Calculated properties

We ran r2SCAN on an O atom (bonded to 1 In, 1 Ga and 1 Zn at 1.81 to 2.06 Å) in amorphous mixed oxide of indium, gallium and zinc in the atomic proportions 2:3:1 (no defects, quench #7) (remark: such values missed their lab check; a learned potential made the glass) and found that its nuclear quadrupole coupling constant C_Q of ¹⁷O is 5.13 MHz and its quadrupolar asymmetry is 0.38.
When an ordered alloy with V on 1 of 16 Mo sites in molybdenum [#229] (neutral Mo15V supercell, space group Pm-3m, uniaxial tension along [100], transverse stresses relaxed) is calculated with r2SCAN (remark: not checked against measurements; earlier instabilities weren't tested; too small to tell from the k-mesh's error), the relative change in theoretical tensile strength σ_th vs. the pure host is -1.8 %.
When sulfur interstitial migration in theta-alumina (path: the lowest for long-range travel along one line, charge -2) is calculated with HSE06 (remark: not checked against measurements), the diffusion barrier is 1.73 eV, the migration volume (positive if pressure raises the barrier) is 1.9 Å3, the strain derivative of the migration barrier for biaxial strain in the (001) plane (tensile positive) is -203 meV/% and the change in migration barrier per unit tensile strain, uniaxial stress along [100] is -179 meV/%.
We ran binary-encounter-Bethe (BEB) theory on G0W0 levels//ωB97X-D3(BJ) on gaseous ZnEt2(NHMe2) (name: (dimethylamine)diethylzinc) (remark: not checked against measurements) and found that its total ionisation cross section σ_ion for 10 eV electrons is 0.533 Å², its total ionisation cross section σ_ion for 12 eV electrons is 1.32 Å², its total ionisation cross section σ_ion for 15 eV electrons is 3.73 Å², its total ionisation cross section σ_ion for 20 eV electrons is 8.83 Å², its total ionisation cross section σ_ion for 30 eV electrons is 16.4 Å² and its total ionisation cross section σ_ion for 50 eV electrons is 22.8 Å².
We ran r2SCAN + Landauer transport on Ta at the Σ3 (112)[1-10] coherent twin boundary in bcc W (on W sites, solute coverage 8.13 atoms/nm²) (remark: this method missed its lab check on pure metals' clean boundaries; the solute hardly binds there; the solute's site lies off the boundary plane; may not be converged) and found that its excess specific resistance relative to the clean boundary is 0.247 fΩ m², its specific resistance is 1.24 fΩ m², its R̄ is 51.0 % and its specific Landauer conductance (per unit area) is 0.4104 ×10¹⁵ S/m².
When a Ge vacancy near the interface of SiO2 on Si0.5Ge0.5(001) strained to Si (3.3 Å into the Si0.5Ge0.5 from interface 2, at a site bonded to 2 Ge + 2 Si) is calculated with HSE06 (remark: one site in one model), the total spin magnetic moment (q = -1) is 1 μ_B, the smallest Si-Ge spacing across the vacancy for defect charge -1 is 2.92 Å and the maximum on-site spin moment from Hirshfeld partitioning, on Si, charge state -1 is 0.31 μ_B.
We ran HSE06 at r2SCAN's lattice on an aluminum-on-silicon substitution adjacent to an oxygen vacancy (Al_Si–V_O) in hafnium silicate [#141] (q = 0, point group Cs) and found that its ⟨d(Al–O)⟩ over 3 O neighbors of the defect Al is 1.719 Å.
We ran DD-r2SCAN on a carbon-on-oxygen substitution adjacent to interstitial hydrogen (C_O–H_i) in bixbyite indium oxide (total magnetic moment 0 μB for q = +3 and 1 μB for q = +2, metastable configuration at q = +3) (remark: it has rearranged away from the named sites; one charge is never the lowest (negative U); the host also self-traps holes; such values missed their lab check) and found that its vertical emission energy for recombination of a valence band hole with the defect in charge state +2 is 0.47 eV and its vertical photoionization energy for hole emission from charge state +3 is 3.08 eV.
We ran RPBE//rev-vdW-DF2 on the ALD surface step Ru(CH3C(CH)C(CH2)CH3)* → Ru* + CH3C(CH)C(CH2)CH3* on the Al/Ru-terminated RuAl(110) slab (remark: this method puts whole depositions too far uphill) and found that its reaction energy for separately adsorbed reactants and products is 0.28 eV.
We ran r2SCAN+rVV10 on the reaction Se-Se + CH3OH → Se-OCH3 + H-Se of one molecule with one Se-Se bond in a-GeSe2 (single bond picked as typical, 2.35 Å, attacked Se with Se/Ge neighbour counts 1/1, leaving Se with Se/Ge counts 1/1, angle 100° to the bond) (remark: a learned potential made the glass; the highest of 2 saddles) and found that its zero-point energy (ZPE) contribution to the transition state energy, referenced to the isolated molecule and the empty glass is -0.12 eV.
When interstitial vanadium in 3C-gallium phosphide (at the global minimum of its migration energy profile) is calculated with HSE06 (remark: not checked against measurements), the relaxation volume ΔV_rel of the 0 charge state is 8.1 Å3.
When Cu(hfac)2 adsorbed on Al-terminated θ-CuAl2(001) precovered with 10.9 H per nm² (1.83 nm² cell, hfac: hexafluoroacetylacetonate) is calculated with rev-vdW-DF2 (remark: the surface itself rearranges; the layer rearranges into a higher form than its reference, and a lower one may exist; it may split as it lands), the adsorbate net charge from Bader charge analysis is -4.76 e, the work function change upon adsorption, ΔΦ is 0.09 eV and the ω_max of the adsorbate (harmonic) is 3101 1/cm.
When SiHCl3(ads) → SiCl3(ads) + H(ads) on tetragonal WSi2(112) (Si termination, Si precoverage 14.5 nm⁻²) (simulation cell of 1.24 nm² in the surface plane) is calculated with r2SCAN+rVV10//rev-vdW-DF2 (remark: the same calculation in rev-vdW-DF2 missed its lab check on clean surfaces' barriers; the surface itself rearranges; the search may have missed a lower arrangement of the layer), the E_a,rev (from separately adsorbed products) is 2.08 eV.
We ran r2SCAN + T-matrix and Boltzmann transport on interstitial boron (B_i) in zinc-blende indium arsenide (defects of charge +1 at 1 × 10²⁰ cm⁻³, no scattering by free electrons or holes) (remark: this method missed its lab check on dopants that give free carriers; the defect's scattering is probably a little low; the host's gap nearly or wholly closes in this functional) and found that its average rate of phonon scattering by defects at 0.5 THz from bond-stiffness changes alone is 0.30 ns⁻¹, its average rate of phonon scattering by defects at 1 THz from bond-stiffness changes alone is 55 ns⁻¹, its average rate of phonon scattering by defects at 1.5 THz from bond-stiffness changes alone is 48 ns⁻¹ and its average rate of phonon scattering by defects at 2 THz from bond-stiffness changes alone is 44 ns⁻¹.
We ran B3LYP-D4/C-PCM on the first transition state in the aqueous cleavage of the Si-Si bond of SiH(OH)-SiH2 in the ring SiH(OH)(SiH2)5 (a cluster model of amorphous silicon) by F⁻ (3 further explicit waters, etchant at 1 mol/L, associative path; at this point: Si-F forms) and found that its silicon–silicon separation along the bond to the leaving group is 2.347 Å, its imag. freq. (abs. value) is 90 1/cm, its length of the forming Si–F bond is 2.197 Å and its ∠(forming bond, bond to LG) is 81 °.
When a lanthanum-on-hafnium substitution adjacent to interstitial hydrogen (La_Hf–H_i) in ferroelectric orthorhombic hafnium oxide (charge -1, spin 1/2, about C1 symmetry, nucleus: La with 8 O at 2.26 to 3.02 Å and 1 H at 2.34 Å, part of the defect, 2.34 Å from the atom with the most spin) is calculated with DD-PBE0 on HSE06 geometries (remark: this charge is never the stable one; the electron may be partly the host's own), the N↑ − N↓ in the atom's Voronoi cell is 0.007 electrons.
We ran r2SCAN on an O atom (bonded to 3 Ga; 2.71 Å from the defect) at interstitial H (charge -1; as a hydroxyl; nearest metals Ga at 2.5 Å, Ga at 2.6 Å, Ga at 2.9 Å, Ga at 3.2 Å and Ga at 3.2 Å) in amorphous Ga2O3 (remark: such values missed their lab check; a learned potential made the glass; it may ionize in a larger cell; metals trap two of the electrons) and found that its nuclear quadrupole coupling constant C_Q of ¹⁷O is 5.57 MHz and its quadrupolar asymmetry is 0.66.
When a surface O atom (bonded to 2 Zn, and to Al of the adsorbate; 1.6 Å below the adsorbate-free surface's top heavy atom) beside reacted AlCl3 (split into AlCl2 (on F and O) and Cl (on Zn)) on fluorinated wurtzite ZnO(10-10), with 11.9 F per nm² (coverage 0.75 per nm²) is calculated with PBEsol ΔSCF on r2SCAN+rVV10 geometries (remark: its lab check passed, but had no case like this; the surface is metastable, as it has a lower form; other products may be lower), the O 1s core ionization energy (relative to the vacuum level of the surface with no adsorbate, calibrated using one experimental peak) is 537.54 eV and the O 1s CLS relative to the substrate component is 0.34 eV.
When an In atom (bonded to 4 O; 3.93 Å from the defect) at an O vacancy (charge 0; the missing O was bonded to 2 In and 2 Zn; nearest metals In at 1.2 Å, Zn at 2.0 Å, In at 2.5 Å, Zn at 2.7 Å and Zn at 3.6 Å) in amorphous In-Zn oxide (In:Zn = 1:5) is calculated with r2SCAN (remark: such values missed their lab check, which had only other elements; a learned potential made the glass), the ¹¹⁵In quadrupolar coupling constant C_Q is -173 MHz and the quadrupolar asymmetry is 0.75.
When the band of the umbrella of CH3 bonded to Ge (one mode per cell) at the reacting site after the step SiH3CH3(g) → SiH3* + CH3* (at the two atoms of one dimer (bare Ge and bare Ge)) on Si (001) (2×1 phase, H-capped elsewhere) (lateral cell size 2.4 nm²) is calculated with rev-vdW-DF2 (remark: not checked against measurements; the product may have lower forms), the I_IR per cell (E ⊥ surface) is 1.7 km/mol.
We ran PBE0-D3(BJ)/SMD//B3LYP-D4 on the aqueous cleavage of the Si-Si bond of SiF3-SiH(SiH3)2 (a cluster model of silicon) by HF2⁻ (3 further explicit waters, etchant at 1 mol/L, associative path) (remark: this method missed its lab check) and found that its relative Gibbs energy of the pre-reactive complex (25 °C, separated reactants as zero) is 31.2 kJ mol⁻¹, its ΔG for forming the first intermediate, an adduct, from the separate reactants at 25 °C is -18.2 kJ mol⁻¹, its Gibbs free energy ΔG at 25 °C of the second transition state, in which the Si–F bond forms and hydrogen is transferred, referenced to infinitely separated reactants is 14.4 kJ mol⁻¹, its relative Gibbs energy of the adduct INT2 (25 °C, separated reactants as zero) is -1.8 kJ mol⁻¹, its Gibbs energy of the third transition state relative to the separated reactants (Si-Si breaks and 2 H transfers, 25 °C) is 31.8 kJ/mol and its G(product complex) − G(separated reactants) at 25 °C is -109.3 kJ mol⁻¹.
We ran ωB97X-D3(BJ) on the GaF3 + PH3 → Ga(PH2)F2 + HF protolysis transition state in the gas phase (singlet reaction channel) and found that its length of the forming H–F bond is 1.22 Å and its forming-bond H-F Mayer BO is 0.38.
When Ir(acac)3(ad) → Ir(CH3C(O)CHC(CH2)O)(acac)2(ad) + H(ad) at the iridium (100) surface (acac: acetylacetonate) is calculated with harmonic transition-state theory on rev-vdW-DF2 (remark: this method missed its lab check on barriers), the log10 of the rate constant of the forward reaction in s⁻¹ at 200 °C is 7.1, the log10 of the rate constant of the forward reaction in s⁻¹ at 300 °C is 8.1, the log10 of the rate constant of the forward reaction in s⁻¹ at 400 °C is 8.8, the log10 of the backward rate constant in site⁻¹ s⁻¹ at 300 °C and unit coverages is -6.3 and the log₁₀ of the surface reaction probability per collision from the gas phase at 300 °C is 0.0.
We ran r2SCAN with HSE06 band edges on Pt on Ta's site in Aurivillius-phase SrBi2Ta2O9 [Cmc21] (remark: a lower state may be missing; a further charge may be stable) and found that its lowest thermodynamically stable charge state is -3 e.